Computed values

## Al (aluminum) (P4$_{1}$32, no. 213), (001) surface plane, film 6.9 angstroms in thickness
r²SCAN results
work function: 4.20 eV
expt.: Al (fcc, Fm-3m): work function = 4.41 eV ((001) face)

## Hf2MnRh (P4/mmm), (110) surface, 8.9 Å film
optB88-vdW results
work function: 3.95 eV

## FeIr$_{5}$ (Cm, no. 8), (010) surface plane, film 8.1 angstroms in thickness
HSE06 results
work function: 4.69 eV

## ZrRh$_{2}$ (Pnma, no. 62), (100) surface plane, film 8.3 angstroms in thickness
r²SCAN results
work function: 3.89 eV

## ZrPd$_{4}$Zn$_{5}$ (P4/mmm, no. 123), (110) surface plane, film 4.3 angstroms in thickness
HSE06 results
work function: 4.41 eV

## Nb$_{2}$Au, (100) thin film, thickness t ≈ 8 Å
r²SCAN results
work function: 3.71 eV

## TaWMo$_{2}$ (P4/mmm, no. 123), (110) surface plane, film 4.5 angstroms in thickness
PBEsol results
work function: 4.55 eV

## TaCu (P4/nmm), (110) surface, 7.9 Å film
vdW-DF3-opt1 results
work function: 4.61 eV

## Nb$_{4}$CrSi$_{3}$ (I4/mcm, no. 140), (101) surface plane, film 10.9 angstroms in thickness
r²SCAN results
work function: 4.08 eV

## Sc$_{3}$GaO (P6$_{3}$/mmc, no. 194), (10$\bar{1}$0) surface plane, film 10.5 angstroms in thickness
HSE06 results
work function: 3.94 eV

## KRhTe$_{2}$ (R3m, no. 160), (11$\bar{2}$0) surface plane, film 4.1 angstroms in thickness
PBEsol results
work function: 3.63 eV

## Pd$_{5}$Sn (C2/m, no. 12), (100) surface plane, film 16.5 angstroms in thickness
HSEsol results
work function: 4.66 eV

## Hf$_{3}$Zr$_{2}$Ti$_{2}$N$_{7}$ (C2/m, no. 12), (001) surface plane, film 13.9 angstroms in thickness
rev-vdW-DF2 results
work function: 2.82 eV

## Zr2C, (001) film, about 9 Å thick, with V for the outermost Zr
HSE06 results
remark: doubtful: this k-mesh is coarse for a metal
work function: 4.00 eV

## Fr$_{3}$As (P6$_{3}$/mmc, no. 194), (0001) surface plane, film 22.7 angstroms in thickness
HSE06 results
remark: doubtful
work function: 1.75 eV

## Ba, (0001) film, about 14 Å thick, with Eu for the outermost Ba
HSE12 results
remark: doubtful: this k-mesh is coarse for a metal
work function: 2.59 eV

## Ba2LaO3 (Immm), (010) surface, 10.6 Å film
rev-vdW-DF2 results
work function: 2.61 eV

## GeSbTe$_{3}$ (R3m, no. 160), nanosheet, thickness 1 layer
HSE06 results
remark: doubtful
work function: 5.00 eV

## YMnVSi2 (I-4m2), (100) surface, 5.7 Å film
r²SCAN results
remark: doubtful
work function: 4.10 eV

## SrAuAg (P$\bar{6}$m2, no. 187), (11$\bar{2}$0) surface plane, film 11.8 angstroms in thickness
rMS-RPBEl results
remark: doubtful
work function: 3.11 eV

## HfSe$_{2}$ (hafnium diselenide), $\mathrm{Cl_{Se}}$ defect in a sheet, 1 out of 32
vdW-DF3-opt1 results
work function: 5.05 eV

## YNi$_{2}$Cu$_{4}$ (I4/mmm, no. 139), (101) surface plane, film 7.6 angstroms in thickness
mBEEF results
work function: 4.57 eV

## NiCu (C2/m, no. 12), (001) surface plane, film 7.7 angstroms in thickness
r²SCAN results
remark: doubtful
work function: 4.31 eV

## Hf$_{2}$TiMoSi$_{2}$ (P2$_{1}$/m, no. 11), (010) surface plane, film 10.5 angstroms in thickness
r²SCAN results
work function: 3.80 eV